crystal  symmetry  functional  result
Y₇Ge₃N₂  Cmmm  r2SCAN meta-GGA  Y 4d PDOS at EF (states/eV/Y atom) 0.67; Ge 4s PDOS at EF (states/eV/Ge atom) 0.022; Ge 4p PDOS at EF (states/eV/Ge atom) 0.16; N 2p PDOS at EF (states/eV/N atom) 0.057
Ir₃CoNa₄S₈  R-3m  r2SCAN meta-GGA  mh* (ab plane) 1.6 m_e; effective hole mass along the crystallographic c axis 1.4 m_e
CrAg₃S₄  Pmn2₁  r2SCAN meta-GGA  nearest-neighbour bond length d(Cr–S) 2.14 Å; nearest-neighbour bond length d(Ag–S) 2.50 Å
Al₂LaSi₂  P-3m1  r2SCAN meta-GGA  mean atomic volume 21.8 Å3/atom